Simulation summary

Crystal  Symmetry  System  Functional  Result
tetragonal RuFe2ZnC  P4/mmm, no. 123  -  r2SCAN  density of states within about 0.2 eV of the Fermi level 0.649 states/eV per atom; spin polarisation near the Fermi level -43.14 %; largest spin moment on one atom 2.376 μB
delta-WC  -  ε_biax = -1.5% in the (11-20) plane  PBEsol  density of states within about 0.2 eV of the Fermi level 0.150 states/eV per atom; mean Fermi velocity 5.494 10⁵ m/s; energy relative to the unstrained cell 13.62 meV/atom; mean in-plane stress, positive in tension -13.87 GPa
CoNi2In  I-4m2  -  AM05  density of states within about 0.2 eV of the Fermi level 1.403 states/eV per atom; mean Fermi velocity 1.769 10⁵ m/s; spin polarisation near the Fermi level -71.35 %; largest spin moment on one atom 1.257 μB
CaAuAs  P-6m2  -  HSE06  density of states within about 0.2 eV of the Fermi level 0.172 states/eV per atom; mean Fermi velocity 5.826 10⁵ m/s
orthorhombic Sn2Cd2SeTe3  Cmmm, no. 65  using the Sn2Ge2SeTe3 cell parameters  r2SCAN  density of states within about 0.2 eV of the Fermi level 0.200 states/eV per atom
cubic BaSrTiRuO6  F-43m, no. 216  +4.5% [111] uniaxial strain  rVV10  density of states within about 0.2 eV of the Fermi level 0.241 states/eV per atom; spin polarisation near the Fermi level -90.96 %; largest spin moment on one atom 1.380 μB
trigonal MoSnO2  P3m1, no. 156  -  r2SCAN+rVV10  density of states within about 0.2 eV of the Fermi level 0.427 states/eV per atom; mean Fermi velocity 6.048 10⁵ m/s
Sc5Sb4Se  I4/m  -  HSE06  density of states within about 0.2 eV of the Fermi level 0.205 states/eV per atom
K2Au  P6/mmm  on the lattice of K2Cu  rMS-RPBEl  density of states within about 0.2 eV of the Fermi level 0.406 states/eV per atom; mean Fermi velocity 6.205 10⁵ m/s
YLuAu6  Pmm2  +0.75% uniaxial strain along [001]  r2SCAN  density of states within about 0.2 eV of the Fermi level 0.312 states/eV per atom; energy relative to the unstrained cell 0.407 meV/atom; uniaxial stress, positive in tension 0.798 GPa
tetragonal Ca5PdAg4  P4/mmm, no. 123  +1% [100] uniaxial strain  HSE06  density of states within about 0.2 eV of the Fermi level 0.465 states/eV per atom; energy relative to the unstrained cell 0.399 meV/atom; uniaxial stress, positive in tension 0.478 GPa
rhombohedral TiNbN2  R-3m, no. 166  -  SCAN  density of states within about 0.2 eV of the Fermi level 0.412 states/eV per atom; mean Fermi velocity 7.283 10⁵ m/s